r2SCAN meta-GGA run on rhombohedral NaAcS2 (0001) (space group #166) finished: ionization potential = 4.32 eV